First-principles data

fluorinated anatase TiO2(101), with 5.2 terminal F and 5.2 bridging F per nm², N atom (bonded to 2 C, and to Ti of the surface) of intact adsorbed pyridine, coverage 0.86 per nm² by HSE06 ΔSCF on r2SCAN+rVV10 geometries (remark: not checked against measurements) => core-level N 1s binding-energy shift (relative to N bonded to 2 C in gaseous pyridine) 1.61 eV
amorphous phase of In-Ga-Zn-O with 3:1:2 cation stoichiometry, O atom (bonded to 3 In and 1 Zn; 2.93 Å from the defect) at an O vacancy with one H 4.0 Å away (charge -1; as H on metal; the missing O was bonded to 2 In and 2 Zn; the metals nearest to the vacant site are In at 1.3 Å, In at 1.7 Å, In at 2.8 Å, Zn at 3.8 Å and Ga at 3.8 Å) by DFT-r2SCAN (remark: not checked against measurements; a learned potential made the glass; metals trap two of the electrons, and in HSE06 such forms are almost never as stable as charge +1; without the cell's charged background, about 0.2 eV higher per unit of positive charge; with the core hole its sign may differ) => initial-state O 1s binding-energy shift (relative to its element's mean in the defect-free film) -0.37 eV, initial-state O 1s binding-energy shift (relative to the same atom without the defect) -0.28 eV
cubic Mo3 Si1 (Pm-3n, cubic), freestanding [111]-oriented nanowire, 0.59 nm in diameter,, 16-atom Mo<sub>12</sub>Si<sub>4</sub> repeat unit by RPBE on rescaled r2SCAN geometries (remark: not checked against measurements) => excess energy over the bulk crystal (0 K) 1.625 eV/atom, excess energy per nominal surface area (0 K) 2.60 J/m²
Ge on Si's site near the interface of SiO2 on Si0.5Ge0.5(001) strained to Si, within a-SiO<sub>2</sub>, 2.2 Å beyond interface 1, first shell of 4 O by HISS (remark: one site in one model; shallow levels aren't counted) => stable charge across the gap of Si0.5Ge0.5 0.00 e